{"compound": "otherwise uncovered (110) GaAs at a lateral lattice strain of +1.5%", "system": "reaction CH3* + H* → CH4(g) (recombinative desorption) at two bonded surface atoms (Ga-CH3 and As-H), 1.39 nm² cell", "method": "r2SCAN+rVV10", "remark": "this method missed its lab check on barriers; a higher saddle may lie on the way", "activation barrier [eV]": 1.56, "reverse activation energy from the adsorbed products [eV]": 1.86}
{"compound": "Al(N(CH3)2)F fragment adsorbed on the aluminum-terminated (100) surface of NiAl", "method": "optB88-vdW//rev-vdW-DF2", "remark": "the same calculation in rev-vdW-DF2 missed its lab check", "reaction energy of formation from solid aluminum and the gases CH4, NH3, HF and H2 [eV]": -2.15}
{"compound": "a-Ga-Zn-O (cation ratio Ga:Zn = 2:1)", "system": "O atom (bonded to 2 Ga and 1 Zn; 2.78 Å from the defect) at interstitial H (charge -1; as H on metal; nearest metals Ga at 1.6 Å, Zn at 2.1 Å, Zn at 2.8 Å, Ga at 2.9 Å and Zn at 3.5 Å)", "method": "LAK on r2SCAN geometries", "remark": "such values missed their lab check; a learned potential made the glass; usually not the lowest form at this charge; includes a lasting rearrangement of the glass", "C_Q(¹⁷O) [MHz]": 5.33}
{"compound": "rearranged form of amorphous Si3N4 with NH2 and NH, then modified (added HF: 6.9 per nm²)", "system": "recoil ejection of SiF2 from the surface, kick along the outward normal to the group SiF2 as a whole, which has 2 Si-N bonds to the surface and whose Si lies 3.41 Å below the highest atom, 1.16 nm² cell at 0 K, one trajectory after a recoil of 14.59 eV, the departing fragment being the kicked atoms with any ligands that hung on them, less any that have broken away", "method": "r2SCAN molecular dynamics", "remark": "a learned potential made the glass", "M_frag (atomic spheres) at 158.86 fs [μ_B]": 0.43, "M_frag (atomic spheres) at 209.94 fs [μ_B]": 0.45}
{"compound": "wurtzite AlN co-doped with Mg (8.33% of cation sites) and Ti (8.33% of cation sites)", "system": "(0001) film at +3% biaxial strain, one quasi-random Al40Mg4Ti4N48 cell, uniform polarization reversal through the layered hexagonal structure", "method": "r2SCAN+rVV10", "remark": "not checked against measurements", "polarization reversal barrier [meV per formula unit]": 121.9, "end-point energy difference of the switching path (final minus initial) at fixed dopant arrangement [meV per formula unit]": 5.1, "spontaneous polarization Ps (half the switched charge along c) [μC/cm2]": 112.7}
{"compound": "Si–O bond cleavage by aqueous F⁻ in the low-k organosilicate cluster model Si(OSiH3)(CH3)2-OSiH3", "system": "3 further explicit waters, etchant at 1 mol/L, associative path", "method": "ωB97M-V/SMD//B3LYP-D4", "remark": "this method missed its lab check", "relative electronic energy of the pre-reactive complex (separated reactants set to zero) [kJ/mol]": -31.1, "adduct-intermediate electronic energy measured from the reactants at infinite separation [kJ/mol]": -13.9, "ΔE_elec of the Si–O bond-breaking transition state TS2 vs. separated reactants [kJ/mol]": 5.4, "ΔEel(separated reactants → product complex) [kJ/mol]": -5.3}
{"compound": "initially clean monoclinic WO3(001) with 5.5 O per nm² each replaced by 2 Br", "system": "reaction O(surface) + Br2(g) → 2 Br(surface) + 1/2 O2(g), 1.08 nm² cell", "method": "rev-vdW-DF2//r2SCAN+rVV10", "remark": "not checked against measurements; a rebuilt layer, which a real surface needn't reach", "mean ΔE_rxn from zero up to this coverage [eV]": 1.30}
{"compound": "atomic I adsorbed on Al-terminated D023-ZrAl3(110)", "method": "rev-vdW-DF2", "remark": "this method missed its lab check", "adsorption energy ΔE_ads (exothermic negative) [eV]": -3.10, "formation energy (reference species: HI(g), H2(g)) [eV]": -1.98}
{"compound": "reaction NiCp(NO)(g) → Ni(s) + 13/4 C(s) + 1/2 CO2(g) + 1/2 N2(g) + 5/4 CH4(g)", "method": "r2SCAN+rVV10//rev-vdW-DF2", "remark": "this method missed its lab check, putting depositions too far uphill", "electronic contribution to the reaction energy [eV]": -4.46, "Gibbs free energy of reaction at 200 °C and 1 bar partial pressure of each gas [eV]": -5.20, "Gibbs free energy of reaction at 300 °C and 1 bar partial pressure of each gas [eV]": -5.34, "Gibbs free energy of reaction at 400 °C and 1 bar partial pressure of each gas [eV]": -5.47}
{"compound": "Lu-doped In2O3 (Ia-3, 4.8×10²⁰ cm⁻³, 1.56% of In sites substituted)", "system": "periodic array of neutral dopants, site beside 6 O, at the undoped r2SCAN lattice, site symmetry 2, no spin-orbit coupling", "method": "LAK on r2SCAN geometries", "remark": "not checked against measurements; another form is close in energy, and other methods may prefer it", "CB velocity ratio (doped/undoped, corrected for zone folding, at the EF expected for 1 e⁻ per dopant)": 0.99, "Bloch spectral weight of the unfolded CB where EF would lie if each dopant donated one electron [%]": 99, "Lu-projected weight of the conduction band at the EF expected for one electron per dopant [%]": 0.4, "conduction-band character from the original atom on the dopant site before substitution, at the one-electron-per-dopant Fermi level [%]": 0.9}
{"compound": "O vacancy with added 2 H near the interface of SiO2 on the polar faces of 4H-SiC (model 3)", "system": "0.8 Å into the amorphous SiO2 from interface 1, the Si face, (0001), of 4H-SiC against SiO2", "method": "TASK", "remark": "one site in one model; shallow levels aren't counted", "favoured charge state with the Fermi energy at the 4H-SiC VBM [e]": 2, "defect charge state with the Fermi level at the conduction band edge of 4H-SiC [e]": 0.00}
{"compound": "gaseous ZrCl3(NiPr2)⁺", "system": "doublet, cation of: trichloro(diisopropylamido)zirconium", "method": "ωB97X-D3(BJ)", "distance from central Zr to ligand Cl [Å]": 2.286, "R_Zr–N [Å]": 2.219, "smallest ∠(Cl–Zr–Cl) [°]": 107, "widest angle at zirconium between two Zr–Cl bonds [°]": 114, "smallest angle subtended at zirconium by its chlorine and nitrogen neighbours [°]": 106, "widest Cl–Zr–N angle [°]": 111}
{"compound": "the gas-phase protolysis Zr(OH)3Cl + H2O → Zr(OH)4 + HCl", "method": "PW6B95-D3(BJ)//ωB97X-D3(BJ)", "remark": "the same calculation in ωB97M-V missed its lab check on transition metals' reaction enthalpies", "enthalpy change from reactants to products at 298 K [kJ/mol]": 41.5}
{"compound": "tetragonal MoSi2(110) ∥ 3C-SiC(111) (Si-terminated) coincidence interface with Cu on an Si site", "system": "one solute atom per 0.71 nm², matched at 4:9 surface cells, rotated by 0.1°, SiC strained by -2% and -2.3%", "method": "DFT (PBEsol)", "remark": "the same calculation in r2SCAN missed its lab check; an idealized interface, with no sites tried inside the SiC", "Rice-Wang strengthening energy per solute atom (positive = strengthening, negative = embrittling), solute remaining on the MoSi2 surface [eV]": -0.60}
{"compound": "amorphous mixed oxide of indium, gallium and zinc in the atomic proportions 5:1:3", "system": "O atom (bonded to 2 In, 1 Ga and 1 Zn; to 3 In and 1 Zn without the defect; 1.91 Å from the defect) at an O vacancy (charge +2; the missing O was bonded to 1 In, 1 Ga and 1 Zn; nearest metals Ga at 1.8 Å, Zn at 2.1 Å, In at 2.4 Å, Zn at 3.3 Å and In at 3.4 Å)", "method": "HSE06 on r2SCAN geometries", "remark": "such values missed their lab check; a learned potential made the glass", "C_Q(¹⁷O) [MHz]": 2.46}
{"compound": "SiH3(NMe2) adsorbed on bare NiO(100)", "system": "coverage 0.73 per nm², intact", "method": "r2SCAN+rVV10", "remark": "no Hubbard U", "minimum N-Ni distance between adsorbate N and surface Ni [Å]": 2.16, "minimum H-Ni distance between adsorbate H and surface Ni [Å]": 1.74, "minimum Si-O distance between adsorbate Si and surface O [Å]": 1.70, "largest Δr(Si–H) upon adsorption [Å]": 0.160, "largest Δr(Si–N) upon adsorption [Å]": 0.074, "largest Δr(C–N) upon adsorption [Å]": 0.021}
{"compound": "orthorhombic Sr5Hf4O13", "space_group": "Cmc21", "method": "DFT (PBEsol)", "remark": "not checked against measurements", "static relative permittivity (at 0 K)": 26.5}
{"compound": "product complex of the gas-phase silylation MoHCp(CO)3 + SiH4 → MoH(SiH3)(CO)3 + CpH", "system": "singlet", "method": "ωB97X-D3(BJ)", "entropy change from the isolated reactants at 298 K and 1 bar [J/(mol K)]": -147.0, "H–Si bond length (additional bond between the reactants) [Å]": 2.00, "Mayer bond order of the extra hydrogen–silicon bond connecting the two reactant fragments": 0.23, "Hirshfeld charge of the first reactant fragment [e]": 0.08}
{"compound": "amorphous HfO2 surface at a coverage of 6.7 OH per nm²", "system": "C atom (bonded to 3 H and N; one of 6 alike) of intact adsorbed ZrCp(NMe2)3, coverage 0.84 per nm²", "method": "PBEsol ΔSCF on r2SCAN+rVV10 geometries", "remark": "not checked against measurements; one small patch, and a learned potential made the glass; a bond of the surface opens", "C 1s core-level shift (CLS) referenced to C with 3 H and one N as bonded neighbors in an isolated ZrCp(NMe2)3 molecule [eV]": -0.80}
{"compound": "diamond-cubic germanium", "space_group": "Fd-3m", "system": "C_Ge–C_Ge, net spin 0 μB at charge -2 and 1 μB at charge -3, in a metastable form at charge -2", "method": "HISS", "remark": "a lower electronic state was found; the pair isn't bound at some charges; such values missed their lab check", "vertical emission energy for radiative electron capture at charge state -2 [eV]": 0.09, "Franck-Condon photoionization energy for electron release from charge -3 [eV]": 0.45, "vertical emission energy for radiative capture of a hole by the defect in charge state -3 [eV]": 0.61, "vertical valence-band-to-defect transition energy, initial charge -2 [eV]": 0.97}
{"compound": "ordered Hf0.5Zr0.5O2", "space_group": "Pc", "system": "H_i–V_O, on the O site with 1 Hf + 2 Zr neighbours at a mean 2.11 Å, net spin 0 μB at charge -1 and 1 μB at charge -2, in a metastable form at charge -1", "method": "HSE06 + one-dimensional multiphonon theory", "remark": "such values missed their lab check badly, and real capture can be far faster", "electron capture cross section by direct multiphonon emission at room temperature for the defect in charge state -1 [cm²]": 6.8e-17, "electron capture cross section by direct multiphonon emission at 150 K for the defect in charge state -1 [cm²]": 1.9e-17, "electron capture cross section by direct multiphonon emission at 450 K for the defect in charge state -1 [cm²]": 1.2e-16, "electron trapping coefficient at room temperature via direct multiphonon emission, trap charge state -1 prior to capture [cm³/s]": 5.9e-10, "activation energy of the electron capture cross-section near 300 K, charge state -1 [eV]": 0.04}
{"compound": "complex of sulfur with a Si dangling bond (back-bonded to 2 Si + 1 O) in the near-interface region of HfO2 on Si(001)", "system": "0.5 Å into the Si from interface 1, the upper (001) face of Si against HfO2", "method": "r2SCAN meta-GGA", "remark": "one site in one model; the site was built around H, so may be tight; a lower structure may be missing; the passivant also bonds to other atoms; not checked against measurements", "passivation reaction energy (negative if exothermic) exchanging atoms with orthorhombic S8 (Fermi level at mid-gap of Si) [eV]": -1.56, "ΔEr of passivation by H2S releasing H2 (ΔEr < 0 exothermic), EF = midgap of Si [eV]": -1.28}
{"compound": "hexagonal tantalum nitride", "space_group": "P-6m2", "system": "suspended (0001)-oriented film, 0.72 nm in thickness,, 5 atomic layers, both faces Ta-terminated, with 6.7 H atoms/nm² adsorbed in an ordered layer on the top face", "method": "r2SCAN meta-GGA", "remark": "not checked against measurements; magnetic here, unlike the bulk, perhaps spuriously; not relaxed again in its lowest spin state", "hydrogen adsorption energy ΔE_ads per adatom (referenced to ½ H2, negative if favorable, without zero-point correction) [eV]": -1.43}
{"compound": "tetragonal tantalum arsenide", "space_group": "I41md", "system": "suspended (001)-oriented film, 0.59 nm in thickness,, 4 atomic layers, unlike faces with the top one Ta-terminated, with 8.4 H atoms/nm² adsorbed in an ordered layer on the top face, 300 K, current along the less conductive in-plane <100> axis", "method": "PBEsol + non-self-consistent spin-orbit coupling on rescaled r2SCAN geometries", "remark": "not checked against measurements; functionals differ widely on its moments; run without spin, though it may be magnetic", "Sharvin conductance per width GSh/W at a Fermi-level offset of -0.2 eV [G₀/nm]": 3.05, "Sharvin conductance per width GSh/W at a Fermi-level offset of -0.1 eV [G₀/nm]": 3.22, "Sharvin conductance per width GSh/W at a Fermi-level offset of +0.1 eV [G₀/nm]": 3.16, "Sharvin conductance per width GSh/W at a Fermi-level offset of +0.2 eV [G₀/nm]": 2.08}
{"compound": "amorphous mixed oxide of indium, gallium and zinc in the atomic proportions 1:2:1", "system": "99 O atoms, defect-free, quenched sample 7", "method": "LAK on r2SCAN geometries", "remark": "such values missed their lab check; a learned potential made the glass", "site-averaged absolute value of C_Q for ¹⁷O (all O sites) [MHz]": 3.83, "magnitude of the ¹⁷O quadrupole coupling constant C_Q averaged over the 58 atoms with 3 metal nearest neighbors [MHz]": 4.81, "magnitude of the ¹⁷O quadrupole coupling constant C_Q averaged over the 40 atoms with 4 metal nearest neighbors [MHz]": 2.47}
{"compound": "wurtzite GaN co-doped with Li (4.17% of cation sites) and Hf (8.33% of cation sites)", "system": "stress-free, one quasi-random Ga42Hf4Li2N48 cell, uniform polarization reversal through the layered hexagonal structure", "method": "DFT (PBEsol)", "remark": "not checked against measurements", "polarization reversal barrier [meV per formula unit]": 346.9, "end-point energy difference of the switching path (final minus initial) at fixed dopant arrangement [meV per formula unit]": -0.3, "spontaneous polarization Ps (half the switched charge along c) [μC/cm2]": 129.3}
{"compound": "cubic Y2O3", "space_group": "Ia-3", "system": "Ge on Y's site, on the Y site with 6 O neighbours at a mean 2.28 Å, net spin 0 μB at charge -1 and 1 μB at charge -2, in a metastable form at charge -1", "method": "HISS", "remark": "from an extrapolated curve; such values missed their lab check", "energy released on relaxing charge state -2 from the equilibrium geometry of charge state -1 to its own [eV]": 1.74}
{"compound": "H/Si(001)-(2×1)", "system": "band of the Ge-B stretch of BH2 bonded to two Ge (the lower in wavenumber of 2 such; one mode per cell) at the reacting site after the step BH3(g) + H* → BH2* + H2(g) (at a surface Ge atom next to Ge), 2.4 nm² cell", "method": "r2SCAN+rVV10", "remark": "not checked against measurements; the product may have lower forms", "per-cell infrared absorption intensity for light polarized normal to the surface [km/mol]": 0.0}
{"compound": "La2O3(0001) (hexagonal), starting from the bare surface, with 5.8 O per square nanometre exchanged for 2 Br apiece", "system": "1.20 nm² cell", "method": "r2SCAN+rVV10", "remark": "a rebuilt layer, which a real surface needn't reach", "average Bader charge before modification on lifted surface La bonded to 4 added Br [e]": 2.09, "mean Bader charge of lifted surface La bonded to 4 Br from the added atoms, after modification [e]": 2.05, "mean d(La–O) of intact back bonds before modification (lifted surface La bearing 4 added Br) [Å]": 2.561, "average length of the intact La–O back bonds after surface modification (lifted surface La bonded to 4 added Br) [Å]": 2.294}
{"compound": "polar orthorhombic (Pca21) Hf0.25Zr0.75O2 with Ca on 3.12% of the cation sites and compensating vacancies on 1.56% of the O sites", "system": "stress-free, one quasi-random Zr24Hf7CaO63 cell, uniform polarization reversal with oxygen crossing the cation planes, through Pbcm", "method": "HSE06 on r2SCAN+rVV10 geometries", "calculated band gap (at the transition state) [eV]": 4.74}
{"compound": "a regular Si atom (as a self-trapping site) near the interface of HfO2/SiO2 on Si(110)", "system": "2.4 Å into the amorphous SiO2 from interface 1, the upper (110) face of Si against SiO2, at a site bonded to 4 O, Fermi level at the VBM of Si", "method": "HSE06 hybrid DFT", "remark": "one site in one model; not checked against measurements", "energy to form charge state 0 from the neutral as-built site [eV]": 0.00}
{"compound": "Ge on Hf's site near the interface of monoclinic HfO2(001) on amorphous SiO2", "system": "0.5 Å into the monoclinic HfO2 from interface 2, at a site bonded to 7 O, Fermi level at the VBM of monoclinic HfO2, against Ge and hcp Hf", "method": "HISS", "remark": "one site in one model; a hybrid's energy for a metal is a doubtful reference; not checked against measurements", "defect formation energy in charge state +2 [eV]": 2.93, "defect formation energy in charge state 0 [eV]": 6.40, "defect formation energy in charge state -1 [eV]": 11.73, "defect formation energy in charge state -2 [eV]": 16.16}